Calculated properties

| formula | space group | system | theory | remark | result |
|---|---|---|---|---|---|
| single H trapped at an O vacancy in amorphous In–Ge–O with an In:Ge cation ratio of 5:1 | - | site-averaged value | HISS | a learned potential made the glass; not checked against measurements | reaction energy (eV/H) for vacancy filling from gaseous H2, empty q = 0, filled q = +1, Fermi level pinned at the CBM, negative = favorable -0.34 eV; reaction energy (eV/H) for vacancy filling from gaseous H2, empty q = +2, filled q = +1, Fermi level pinned at the CBM, negative = favorable -0.62 eV |
| a-Hf0.5Zr0.5O2-coated a-SiO2 | - | Zr atom (bonded to 5 O at 1.94 to 2.16 Å; 2.0 Å from the defect's centre; 1.3 Å into the amorphous Hf0.5Zr0.5O2 from the interface) at an O vacancy (charge +2; 0.3 Å into the amorphous Hf0.5Zr0.5O2 from the interface) in a stack | r2SCAN ΔSCF on HSE06 geometries | atoms' shifts narrowly missed their lab check; one small model of the interface; includes a wider rearrangement of the stack; atoms move off their sites | Zr 3d BE shift vs. the same atom without the defect 1.02 eV |
| amorphous phase of LaAlO3 | - | reaction Al-O + CH3OH → Al-OCH3 + H-O of one molecule with one Al-O bond, at one 1.75 Å bond picked as typical, with the attacked Al bonded to 4 O, and the leaving O to 2 Al and 2 La at angles of 85°, 121° and 126° to the bond, at the transition state | r2SCAN+rVV10 | a learned potential made the glass; other bonds change too; the attacked bond doesn't fully break; a higher saddle may lie on the way | Bader charge on Al at the site of attack 2.49 e; q_Bader(leaving O) -1.49 e; Bader charge on the O atom of the molecule -1.30 e; transferred-H Bader charge 0.62 e |
| a-Ga2O3 containing one V_O | - | E_F − E_CBM = 0, Δμ = 0 with respect to ½O2 | HSE06 (relaxed in HSE06) | a learned potential made the glass; not checked against measurements | standard deviation of the site-dependent formation energy for the charge state q = +2 0.68 eV |
| H-terminated Si(110) (apart from the reaction site) | - | band of the Si-Si stretch of SiH2 bonded to two Si (mixed with the Si-Si stretch of SiH3 bonded to Si; one mode per cell) at the reacting site before the step Si2H5* → SiH* + SiH4(g) (at two bonded surface atoms (Si-Si2H5 and Si-H)), 1.3 nm² supercell | DFT-PBEsol | not checked against measurements; less sure, as it couples to atoms that were held | infrared intensity per cell for polarization perpendicular to the surface 0.0 km/mol |
| pristine Ir(111) | - | band of the C-H stretch of CH3 bonded to N (the higher in wavenumber of 2 such; 4 modes per cell) at the reacting site after the step Hf(NMe2)4 → Hf(NMe2)3* + NMe2*, 1.0 nm² supercell | r2SCAN+rVV10 | such values missed their lab check in r2SCAN+rVV10; the product may have lower forms | intensity-weighted band centre (harmonic) 2990 cm-1; ν_anh (Morse estimate) 2856 cm-1; ν̃_harm with H replaced by ²H 2201 cm-1 |
| amorphous oxide with a metal composition of In:Ga:Zn = 4:1:1 | - | O atom (bonded to 2 In and 1 Ga; 2.75 Å from the defect) at an O vacancy holding one H (charge -1; as H on metal; the missing O was bonded to 4 In; nearest metals In at 1.6 Å, In at 2.0 Å, In at 2.3 Å, In at 2.7 Å and In at 3.8 Å) | DFT-r2SCAN | such values missed their lab check; a learned potential made the glass; it may ionize in a larger cell; metals trap two of the electrons, and in HSE06 such forms are almost never as stable as charge +1 | ¹⁷O QCC (C_Q) 5.57 MHz; EFG asymmetry parameter η 0.34 |
| a-In-Ga-O (cation ratio In:Ga = 1:1) | - | In atom (neighbours O at 2.07, 2.12, 2.16, 2.33 and 2.40 Å; H at 1.81 Å; nearest metal Ga at 3.01 Å; 1.81 Å from the defect) at an O vacancy holding one H (charge -1; as H on metal; the missing O was bonded to 2 In and 1 Ga; nearest metals Ga at 1.5 Å, In at 1.8 Å, In at 2.3 Å, Ga at 3.0 Å and Ga at 3.3 Å) | HSE06 on r2SCAN geometries | such values missed their lab check, which had only other elements; a learned potential made the glass; it may ionize in a larger cell; metals trap two of the electrons, and in HSE06 such forms are almost never as stable as charge +1; the sign means little, as η is near 1 | ¹¹⁵In nuclear quadrupole coupling constant (C_Q) -199 MHz; EFG asymmetry parameter η 0.94 |
| amorphous In-Ga-Zn oxide (In:Ga:Zn = 1:4:1) | - | O atom (neighbours Ga at 1.87 Å (which has 4 O), Ga at 1.90 Å (5 O), Zn at 2.00 Å (4 O)), defect-free, quenched sample 4, 1 eV broadening, energy scale calibrated to ZnO's measured peak | LAK with a full core hole on r2SCAN geometries | not checked against measurements; a learned potential made the glass | O K-edge σ_abs at peak 1 of 3 1.11 Mb; X-ray absorption cross-section σ at the 2nd of 3 O K-edge peaks 0.97 Mb; O K-edge absorption cross section at the 3rd of 3 peaks 0.37 Mb |
| gaseous Te(NH2)(NEtMe) | - | name: amido(ethylmethylamido)tellurium | G0W0@ωB97X-D3(BJ)//ωB97X-D3(BJ) | not checked against measurements | ionisation energy of occupied level 8, counted from the highest, degenerate levels grouped 14.6 eV; ionisation energy of occupied level 9, counted from the highest, degenerate levels grouped 15.2 eV; ionisation energy of occupied level 10, counted from the highest, degenerate levels grouped 15.6 eV; ionisation energy of occupied level 11, counted from the highest, degenerate levels grouped 16.0 eV; ionisation energy of occupied level 12, counted from the highest, degenerate levels grouped 16.6 eV; ionisation energy of occupied level 13, counted from the highest, degenerate levels grouped 18.4 eV |
| B at the Σ5 (310)[001] symmetric tilt grain boundary in bcc W | - | interstitial, 1.26 solute atoms per nm² | LAK + Landauer transport | the same calculation in r2SCAN missed its lab check on pure metals' clean boundaries; may not be converged | change in specific resistance relative to the clean grain boundary -0.010 fΩ m²; resistance-area product 1.27 fΩ m²; mean reflection coefficient for electrons 49.3 %; ballistic Landauer conductance per unit area 0.3875 ×10¹⁵ S/m² |
| AbC/CbA-stacked ZrSSe over SnSe2 (Se, Zr and S planes from the bottom up) | - | anion positions in capital letters, lowest plane first, strained to remove the lattice mismatch | optB86b-vdW | not checked against measurements; sensitive to the choice of valence shells | E_tot − E_tot(AbC AcB stacking) 67.16 meV per unit cell; vdW gap d_vdW (atomic plane to atomic plane) 3.625 Å |
| gaseous CHBr3 | - | name: tribromomethane | G0W0@ωB97X-D3(BJ)//ωB97X-D3(BJ) | not checked against measurements | ionisation energy of occupied level 6, counted from the highest, degenerate levels grouped 20.9 eV; ionisation energy of occupied level 7, counted from the highest, degenerate levels grouped 24.9 eV; ionisation energy of occupied level 8, counted from the highest, degenerate levels grouped 27.4 eV |
| zinc-blende InP | F-43m | Cd on In's site next to Cd on In's site, charge -1, spin 1/2, about C2v symmetry, nucleus: P with 2 In at 2.52 Å and 2 Cd at 2.60 Å, with the most spin | DFT-HSE06 | probably depends on the cell's size; the isotropic part lacks core polarization | smallest-magnitude principal value of the ³¹P hyperfine tensor -70.0 MHz; middle principal phosphorus-31 HFC value by magnitude -72.5 MHz; largest-magnitude eigenvalue of A(³¹P) 277 MHz |
| splitting of surface-bound TiBr4 into surface-bound TiBr3 and one bromine adatom on the Si termination of C54-TiSi2(111) precovered with N(CH3)2 at an areal density of 3.7 nm⁻² | - | 1.36 nm² surface supercell | harmonic transition-state theory on RPBE//rev-vdW-DF2 | the surface itself rearranges; the layer rearranges into a higher form than its reference, and a lower one may exist; the barrier may be far too high, as the top wasn't joined to the reactant; no saddle, as the path falls straight to the products; may be too fast, as any rise to the separated fragments isn't counted | log10 of the reactive sticking coefficient at 300 °C, neglecting site blocking by the layer -29.4 |
| Re(0001) whose terrace holds 1.0 O atoms per nm² | - | etch step *Re + *O → ReO(g) (the Re is an adatom, and takes O from the terrace), surface unit cell of 1.05 nm² | rev-vdW-DF2//r2SCAN+rVV10 | not checked against measurements; the open-shell product is less sure | largest cumulative energy rise from any state to a later one on the reaction and desorption pathway 7.23 eV |